* cubic BAs (F-43m), stretched equally in all directions within (111), thickness unconstrained: r2SCAN meta-GGA B-As bond length (most elongated bond) under a biaxial strain of 10% 2.245 angstrom, B-As bond length (most elongated bond) under a biaxial strain of 12% 2.281 angstrom, B-As bond length (most elongated bond) under a biaxial strain of 14% 2.317 angstrom, B-As bond length (most elongated bond) under a biaxial strain of 16% 2.354 angstrom, B-As bond length (most elongated bond) under a biaxial strain of 18% 2.391 angstrom, B-As bond length (most elongated bond) under a biaxial strain of 20% 2.427 angstrom